DFT results

Within PBE, TiVCl₆ [Fdd2] is found to have a maximum local moment m_max of 2.06 μB, a μ_0M of 0.17 T and a ferromagnetic stabilization energy relative to the lowest competing magnetic order of 18 meV per magnetic atom.
Within r²SCAN+rVV10, Nb₂SeI₅ [Cc] is found to have a maximum local moment m_max of 0.28 μB, a μ_0M of 0.00 T and a ferromagnetic stabilization energy relative to the lowest competing magnetic order of -9 meV per magnetic atom.
Within r²SCAN+U, LiMn₂(PO₄)₂ [C2] is found to have a maximum local moment m_max of 4.13 μB, a μ_0M of 0.62 T and a ferromagnetic stabilization energy relative to the lowest competing magnetic order of 2 meV per magnetic atom.
Within r²SCAN, Ba₂Cr₃CoAs₄ [C2/m] is found to have a maximum local moment m_max of 3.43 μB, a μ_0M of 0.00 T, an abs((N_↑ − N_↓)/(N_↑ + N_↓)) at E_F of 0.0 % and a ferromagnetic stabilization energy relative to the lowest competing magnetic order of -29 meV per magnetic atom.
FeZnAs [P4/nmm] was studied in r²SCAN, where its maximum local moment m_max equals 2.82 μB, its μ_0M equals 0.00 T, its abs((N_↑ − N_↓)/(N_↑ + N_↓)) at E_F equals 0.0 % and its ferromagnetic stabilization energy relative to the lowest competing magnetic order equals -9.3 meV per magnetic atom.
ScFe₂Ge₂ [Pbcm] was studied in PBE, where its maximum local moment m_max equals 1.96 μB, its μ_0M equals 0.00 T and its ferromagnetic stabilization energy relative to the lowest competing magnetic order equals -51 meV per magnetic atom.
Within r²SCAN+U+rVV10, molybdenum triiodide [R3̄] is found to have a maximum local moment m_max of 2.56 μB, a μ_0M of 0.24 T and a ferromagnetic stabilization energy relative to the lowest competing magnetic order of 1.9 meV per magnetic atom.
Measurements on FeTaO4 (P42/mnm) find an ordered moment of 2.96 μB (for Fe, 77 K). Within PBE, FeTaO4 [I41md] is found to have a maximum local moment m_max of 3.62 μB, a μ_0M of 0.00 T and a ferromagnetic stabilization energy relative to the lowest competing magnetic order of -223 meV per magnetic atom.
Within r²SCAN, Ba₂LaCoO [C2/m] is found to have a maximum local moment m_max of 1.98 μB, a μ_0M of 0.10 T, an abs((N_↑ − N_↓)/(N_↑ + N_↓)) at E_F of 31 % and a ferromagnetic stabilization energy relative to the lowest competing magnetic order of 30 meV per magnetic atom.
Within r²SCAN+rVV10, TcO₂·2H₂O [C2/m] is found to have a maximum local moment m_max of 1.64 μB, a μ_0M of 0.00 T and a ferromagnetic stabilization energy relative to the lowest competing magnetic order of -101 meV per magnetic atom.
Within PBE, Fe3Ni [Fm-3m] is found to have a maximum local moment m_max of 2.74 μB, a μ_0M of 2.16 T, an abs((N_↑ − N_↓)/(N_↑ + N_↓)) at E_F of 70 % and a ferromagnetic stabilization energy relative to the lowest competing magnetic order of 106 meV per magnetic atom.
GaCrVO₄ [Imma] was studied in PBE+U, where its maximum local moment m_max equals 2.45 μB, its μ_0M equals 0.00 T and its ferromagnetic stabilization energy relative to the lowest competing magnetic order equals -119 meV per magnetic atom.
K₂FeP₂ [Ibam] was studied in r²SCAN, where its maximum local moment m_max equals 2.43 μB, its μ_0M equals 0.00 T, its abs((N_↑ − N_↓)/(N_↑ + N_↓)) at E_F equals 0.0 % and its ferromagnetic stabilization energy relative to the lowest competing magnetic order equals -137 meV per magnetic atom.
Within r²SCAN, UCo₂Si₂ [I4/mmm] is found to have a maximum local moment m_max of 2.07 μB, a μ_0M of 0.06 T and an abs((N_↑ − N_↓)/(N_↑ + N_↓)) at E_F of 14 %.
Ag₂BiF₇ [C2/c] was studied in r²SCAN+rVV10, where its maximum local moment m_max equals 0.52 μB, its μ_0M equals 0.00 T and its ferromagnetic stabilization energy relative to the lowest competing magnetic order equals -35.2 meV per magnetic atom.
Within r²SCAN, Li₂MnReO₆ [R3̄] is found to have a maximum local moment m_max of 3.66 μB, a μ_0M of 0.00 T and a ferromagnetic stabilization energy relative to the lowest competing magnetic order of -57.5 meV per magnetic atom.
Li₂MnF₅ [P1̄] was studied in r²SCAN+rVV10, where its maximum local moment m_max equals 3.19 μB, its μ_0M equals 0.53 T and its ferromagnetic stabilization energy relative to the lowest competing magnetic order equals 0.0 meV per magnetic atom.
Ba2Mn2Sb2O [P63/mmc] was studied in r²SCAN, where its maximum local moment m_max equals 3.69 μB, its μ_0M equals 0.00 T and its ferromagnetic stabilization energy relative to the lowest competing magnetic order equals -103 meV per magnetic atom.
NiFe₂F₆ [P1] was studied in r²SCAN+U, where its maximum local moment m_max equals 3.42 μB, its μ_0M equals 0.61 T and its ferromagnetic stabilization energy relative to the lowest competing magnetic order equals -20 meV per magnetic atom.
Cu₃PdO₄ [C2/c] was studied in r²SCAN, where its maximum local moment m_max equals 0.61 μB, its μ_0M equals 0.13 T and its ferromagnetic stabilization energy relative to the lowest competing magnetic order equals -33.5 meV per magnetic atom.
stannite Cu2MnSnSe4 [I-42m] was studied in r²SCAN+rVV10, where its maximum local moment m_max equals 4.23 μB, its μ_0M equals 0.00 T and its ferromagnetic stabilization energy relative to the lowest competing magnetic order equals -14 meV per magnetic atom.
Cu₂O(SeO₄) [P1̄] was studied in r²SCAN, where its maximum local moment m_max equals 0.66 μB and its μ_0M equals 0.12 T.
Within r²SCAN+U, LiMn5O6 [P31m] (remark: the magnetic order is undecided) is found to have a maximum local moment m_max of 3.89 μB, a μ_0M of 0.37 T, an abs((N_↑ − N_↓)/(N_↑ + N_↓)) at E_F of 9 % and a ferromagnetic stabilization energy relative to the lowest competing magnetic order of -38 meV per magnetic atom.
Ba₂CoSbO₆ [P4mm] was studied in HSE06, where its maximum local moment m_max equals 2.88 μB, its μ_0M equals 0.00 T and its ferromagnetic stabilization energy relative to the lowest competing magnetic order equals -91 meV per magnetic atom.